DFT results

Calculations on the neutral point defect Va_La in La₃S₈Y₅ [R3̄m] (32-atom supercell, elemental reference states) with r2SCAN+SOC (remark: doubtful: it includes the strain energy of another functional's geometry) yield an E_f of 1.59 eV.

Calculations on a neutral Mo vacancy (site 3 of 3) in TiMo3C2N2 [P3m1] (32-atom cell, from the pure elements) with r2SCAN (remark: doubtful) yield an E_f of 3.30 eV.

With rVV10, we obtain for the neutral point defect Va_Te in Te₂Zr₃ [I4/mmm] (supercell of 25 atoms, under zirconium-rich conditions) an E_f of 1.36 eV.

With PBEsol, we obtain for the neutral point defect Va_Te in LaCuOTe (lanthanum copper oxytelluride) [P4/nmm] (32-atom supercell, elemental reference states) an E_f of 2.33 eV.

Calculations on a neutral Au vacancy (site 3 of 3) in Ba3Au4 [R-3] (28-atom cell, Au-rich) with r2SCAN+D3(BJ)-ATM+SOC (remark: doubtful: it includes the strain energy of another functional's geometry) yield an E_f of 1.04 eV.

With r2SCAN+SOC, we obtain for the neutral point defect Va_Te (site 2 of 6) in Cd₅HgTe₆ [P1] (24-atom supercell, elemental reference states) (remark: doubtful: it includes the strain energy of another functional's geometry) an E_f of 2.04 eV.

Calculations on a neutral Al-on-Ag antisite in IrAgCu2Al4 [P3m1] (32-atom cell, from the pure elements) with PET-OMAD-S (machine-learned potential) yield an E_f of 0.04 eV.

With MACE-MPA-0 (machine-learned potential), we obtain for a neutral Si-on-Co antisite in SrCoSi [P4/nmm] (24-atom cell, from the pure elements) an E_f of 0.97 eV.

Calculations on a neutral Mo-on-Ti antisite (site 1 of 2) in TiMoSiC3 [P3m1] (48-atom cell, from the pure elements) with HSE06 (remark: doubtful: it includes the strain energy of another functional's geometry) yield an E_f of 2.69 eV.

Calculations on the neutral point defect Va_In (site 5 of 7) in GaIn₇SSe₇ [Pm] (32-atom supercell, elemental reference states) with r2SCAN+D3(BJ) yield an E_f of 2.94 eV.

Calculations on the neutral point defect Va_Al (next to 6 Al, 3 Cu and 3 Ni) in Al₃CuNi [R3m] (35-atom supercell, elemental reference states) with PET-OMat-S (machine-learned potential) yield an E_f of 1.55 eV.

Calculations on the neutral point defect Ga_Sn (site 2 of 3) in GaMg₃Sn₄Sr₂ [P4̄m2] (30-atom supercell, elemental reference states) with r2SCAN (remark: doubtful) yield an E_f of 0.22 eV.

With rVV10, we obtain for the neutral point defect Sᵢ in Pt₅S₄Se₆ [P3̄m1] (45-atom supercell, elemental reference states) an E_f of 1.27 eV.

With PBEsol, we obtain for a neutral Pd vacancy (site 3 of 4) in Pt2Pd8Bi [P-1] (33-atom cell, from the pure elements) an E_f of 0.91 eV.

Calculations on the neutral point defect Va_Pb (site 2 of 4) in HgPb₇Te₈ [Pmmm] (32-atom supercell, elemental reference states) with WC (remark: doubtful: it includes the strain energy of another functional's geometry) yield an E_f of 2.21 eV.

With r2SCAN+D3(BJ), we obtain for the neutral point defect Liᵢ in Al₂As₆Ga₃In [P1] (36-atom supercell, elemental reference states) an E_f of 0.43 eV.